According to r2SCAN meta-GGA, niobium substituting for silicon in Mn5Si3-type Y₅Si₃ (site fraction 1/12) has a density of states within about 0.4 eV of the Fermi level of 0.633 states/eV per atom.
According to r2SCAN meta-GGA, Be2Nb3 (P4/mbm) has a density of states within about 0.4 eV of the Fermi level of 0.898 states/eV per atom.
At the GGA-PBEsol level, neutral hafnium on the niobium site in HfZr₂NbN₄ (I-4m2) (32-atom host supercell) shows a density of states within about 0.4 eV of the Fermi level of 0.363 states/eV per atom.
According to GGA-PBEsol, calcium substituting for potassium in K₂AuBr₄ (P4/mmm) (site fraction 1/8) has a density of states within about 0.4 eV of the Fermi level of 0.259 states/eV per atom.
According to vdW-DF2, a neutral Li vacancy in Li2HgHF6 (C2/m) (30-atom cell) has a density of states within about 0.4 eV of the Fermi level of 0.241 states/eV per atom.
At the r²SCAN+SOC level, Fe substituting for Ni (next to 3 Al, 1 Cu, 4 Hf and 3 Ni) in Hf2Ni3CuAl2 (P3m1) (8.33% Fe) shows a density of states within about 0.4 eV of the Fermi level of 0.514 states/eV per atom.
At the BEEF-vdW level, a neutral zinc-site vacancy in Nb₄Ru₅Zn (P4/mmm) (40-atom host supercell) shows a density of states within about 0.4 eV of the Fermi level of 0.995 states/eV per atom.
According to r2SCAN meta-GGA, ZrRu₂Si₂ (I4/mmm) has a density of states within about 0.4 eV of the Fermi level of 0.395 states/eV per atom.
According to r2SCAN meta-GGA, titanium substituting for lanthanum in SrLaNiO₄ (Cmcm) (site fraction 1/4) has a density of states within about 0.4 eV of the Fermi level of 0.057 states/eV per atom, a spin polarisation near the Fermi level of 80.96 %, a net spin moment of the cell of 5 μB and a largest spin moment on one atom of 1.452 μB.
According to HSE06 hybrid DFT, gadolinium tetraboride (P4/mbm) has a density of states within about 0.4 eV of the Fermi level of 0.097 states/eV per atom, a spin polarisation near the Fermi level of -9.09 % and a largest spin moment on one atom of 7.019 μB. As measured, GdB4 (P4/mbm) has an ordered moment of 7.14 μB (single crystal, for Gd, low temperature, 11B-enriched, spherical neutron polarimetry).
According to HSE06 hybrid DFT, CoPdAs₆ (C2/m) (remark: doubtful) has a density of states within about 0.4 eV of the Fermi level of 0.302 states/eV per atom.
At the r2SCAN meta-GGA level, SrAuSn (P-6m2) shows a density of states within about 0.4 eV of the Fermi level of 0.321 states/eV per atom.
At the GGA-PBEsol level, a neutral silicon-site vacancy (site 1 of 2) in NbWSi₂C₄ (P3m1) (32-atom host supercell) shows a density of states within about 0.4 eV of the Fermi level of 0.412 states/eV per atom.
According to rev-vdW-DF2, a neutral N interstitial in HfTi5V2N4 (Pm) (36-atom cell) has a density of states within about 0.4 eV of the Fermi level of 0.564 states/eV per atom.
At the GGA-PBEsol level, Cu substituting for Mg in antiperovskite MgCo3C (Pm-3m) (25% Cu) shows a density of states within about 0.4 eV of the Fermi level of 1.070 states/eV per atom, a spin polarisation near the Fermi level of -33.00 %, a net spin moment of the cell of 4.999 μB and a largest spin moment on one atom of 0.448 μB.
According to GGA-PBEsol, antimony substituting for aluminum in iron monoaluminide (Pm-3m) (site fraction 1/16) has a density of states within about 0.4 eV of the Fermi level of 1.133 states/eV per atom, a spin polarisation near the Fermi level of -48.96 %, a net spin moment of the cell of 8.59 μB and a largest spin moment on one atom of 0.742 μB.
At the HSE06 hybrid DFT level, ScNi6Si6 (P-31m) shows a density of states within about 0.4 eV of the Fermi level of 0.315 states/eV per atom.
According to r2SCAN meta-GGA, titanium substituting for niobium (next to 2 Nb, 4 Ni and 6 Rh) in NbRhNi (Amm2) (Ti doping level: 8.33%) has a density of states within about 0.4 eV of the Fermi level of 0.659 states/eV per atom.
According to r2SCAN meta-GGA, a neutral interstitial oxygen atom in MoRh₂ (Cmcm) (36-atom host supercell) has a density of states within about 0.4 eV of the Fermi level of 0.721 states/eV per atom.
According to rVV10, P substituting for Se (next to 2 Hf and 1 V) in Hf2ZrV2Se10 (C2/m) (5% P) (remark: doubtful: the cells may differ in a second way, such as a distortion that only some of them made, so their differences needn't come from the stated change) has a density of states within about 0.4 eV of the Fermi level of 0.401 states/eV per atom, a spin polarisation near the Fermi level of 55.08 % and a net spin moment of the cell of 3.28 μB.
At the AM05 level, germanium substituting for aluminum in AgAl (Fd-3m) (site fraction 1/16) shows a density of states within about 0.4 eV of the Fermi level of 0.347 states/eV per atom.
At the r2SCAN meta-GGA level, niobium substituting for zirconium (next to 2 C and 4 N) in HfZrCN (P4mm) (site fraction 1/12) shows a density of states within about 0.4 eV of the Fermi level of 0.227 states/eV per atom.
At the HSE06 hybrid DFT level, a neutral indium-site vacancy in Pd₉CuIn₂ (P4/mmm) (24-atom host supercell) shows a density of states within about 0.4 eV of the Fermi level of 0.670 states/eV per atom.
According to SOGGA11, Ag₃In₄Sn (P3m1) (remark: doubtful) has a density of states within about 0.4 eV of the Fermi level of 0.378 states/eV per atom.
At the GGA-PBEsol level, a neutral hafnium-site vacancy (6-fold site) in Hf₄C₃Ge (P6₃/mmc) (48-atom host supercell) shows a density of states within about 0.4 eV of the Fermi level of 0.231 states/eV per atom.
At the TM level, silicon substituting for germanium in Mg₂Cu₃Ge (R-3m) (site fraction 1/4) shows a density of states within about 0.4 eV of the Fermi level of 0.262 states/eV per atom.
According to r2SCAN meta-GGA, BaIn₄Ga₃ (P4/mmm) has a density of states within about 0.4 eV of the Fermi level of 0.308 states/eV per atom.
According to HSE06 hybrid DFT, antimony substituting for germanium in Sr₂Rh₅Ge₄ (Fmmm) (site fraction 1/12) has a density of states within about 0.4 eV of the Fermi level of 0.248 states/eV per atom.
According to r2SCAN meta-GGA, bismuth substituting for niobium in β-diniobium carbide (site fraction 1/18) has a density of states within about 0.4 eV of the Fermi level of 0.450 states/eV per atom.
At the r²SCAN+D3(BJ)-ATM level, gold substituting for platinum (next to 6 Te) in mitrofanovite Pt₃Te₄ (site fraction 1/12) shows a density of states within about 0.4 eV of the Fermi level of 0.350 states/eV per atom.
According to r2SCAN meta-GGA, ZrPd₂Si₂ (I4/mmm) has a density of states within about 0.4 eV of the Fermi level of 0.480 states/eV per atom.
According to GGA-PBEsol, a neutral tungsten-site vacancy in Ti₂WAl (Fm-3m) (32-atom host supercell) (remark: doubtful: the average over energy may be far from the value at the Fermi level itself, and can even change the other way) has a density of states within about 0.4 eV of the Fermi level of 0.724 states/eV per atom.